Computed values

## Ti3Ni3Pd (P63/m)
r²SCAN results
ε′(633 nm): 8.9
ε″(633 nm): 28

## Ce3Ru4Al12 (P6_3/mmc)
r²SCAN results
ε′(633 nm): 4.6
ε″(633 nm): 20

## Sr3Pd4Sn2 (C2/m)
r²SCAN results
ε′(633 nm): -5.2
ε″(633 nm): 9.3

## tetragonal copper manganese arsenide
r²SCAN results
ε′(633 nm): 10
ε″(633 nm): 26